Computed values

Task: estimate the rev-vdW-DF2 result for the dissociation step Mo(CO)4(ad) → Mo(CO)3(ad) + CO(ad) on β-Mo2N(001) with mixed Mo/N termination (remark: this method puts whole depositions too far uphill; a bond is so stretched that an adsorbate may be little more than its pieces; a ligand is bound by another atom than usual).
Answer: reaction energy (each species adsorbed separately) -0.17 eV

Task: estimate the HSE06-D3(BJ)//r²SCAN+rVV10 result for the reaction Hf(NEtMe)4 → HfC12H32N4(H)* (in which the surface's O-H bond parts, with what it took from the surface in brackets; Hf(NEtMe)4 = tetrakis(ethylmethylamido)hafnium) at a full inhibitor layer of butanethiol (bound by BuSH + OH* → C4H9S* + H2O; 3.3 per nm²), less one molecule per cell, on amorphous HfO2 with 6.7 OH per nm² (1.19 nm² cell) (remark: not checked against measurements; one patch of a glass that a learned potential made).
Answer: reaction energy (from the separated reactants to the adsorbed products) -1.70 eV